[DFT-PBEsol] beta-KBH4(100) slab, 7.0-Å-thick slab: valence band maximum below the vacuum level = 6.3 eV
[DFT-r2SCAN] Ga3AlIn6P4As6 (No. 6): formation enthalpy = -0.4 eV/atom
[DFT-r2SCAN] AuMnZr6 (No. 65): a = 6.709 angstrom, length of lattice vector b = 14.80 angstrom, cell parameter along the c axis = 3.305 angstrom, calculated density = 8.088 g cm⁻³, average distance from each atom to its closest neighbor = 2.883 angstrom, mean bond length at the Au site for 14-fold coordination = 3.149 angstrom
[DFT-r2SCAN] Sc3Se2S2 (No. 12): shortest nearest-neighbor distance = 2.619 angstrom
[r2SCAN+rVV10] Y3AsS2(10-10) slab (No. 164), 10.2-Å-thick slab: density of states within about 0.2 eV of the Fermi energy = 0.448 states/eV per atom
[DFT-HSE06] HgGeTe (P3m1), neutral Hg vacancy, 27-atom cell, from the pure elements (remark: doubtful: it includes the strain energy of another functional's geometry): formation energy E_f = 0.1 eV
[vdW-DF2] Zn2Cd3MgO6 (No. 6), neutral point defect V_O (site 3 of 6), 24 atoms/cell: calculated largest spacing between adjacent energy levels near the Fermi level = 1.013 eV, calculated E_LUMO − E_HOMO = 1.013 eV
[DFT-HSE06] VO2(110) slab (No. 63), 9.3-Å-thick slab: calculated E_gap = 1.7 eV [experiment: bulk VO2 (monoclinic, P21/c): optical gap 0.62 eV (semiconducting phase, just below the 340 K transition, optical measurements)]